First-principles data

r²SCAN+rVV10 gives single Ag atom on freestanding 1T-HfSe2 monolayer with one Se vacancy in the top Se layer (adsorbed from below) a Bader partial charge of silver of 0.45 e, a shortest silver–selenium distance of 2.66 Å and a shortest silver–hafnium distance of 2.96 Å. r²SCAN + Boltzmann transport with a constant mean free path gives Au4Lu (I4/m, no. 87) (r2SCAN-relaxed structure) (remark: not checked against measurements) a transverse ordinary magnetoresistance Δρ/ρ0 (three-axis mean, B × mean free path = 100 T·nm) of 1.2 %, a transverse ordinary magnetoresistance Δρ/ρ0 (three-axis mean, B × mean free path = 1000 T·nm) of 33 %, an orbital Δρ/ρ (B ∥ I, three-axis average, Bℓ = 100 T nm) of 0.79 % and an orbital Δρ/ρ (B ∥ I, three-axis average, Bℓ = 1000 T nm) of 21 %.